[rev-vdW-DF2] MgSn3O4 in Cm: me* = 0.39 m0
[DFT-PBE] SnSiGeO6 in P1, biaxially strained by -1.5% in the (001) plane: energy relative to the unstrained structure = 1.220 meV atom⁻¹, average in-plane normal stress (+ tensile, − compressive) = -0.874 GPa
[PBE+D3(BJ)] ordered VMoS2.5Se1.5 in P3m1: mass density = 5.353 g/cm3, avg. NN distance rNN = 2.413 Å, lattice constant a = 3.191 Å, lattice parameter c = 24.32 Å, mean distance d_avg of the 6 nearest atoms from the V site = 2.431 Å
[DFT-PBE] TiNbCo2Si2 in P21/m: calculated bandgap = 0.00 eV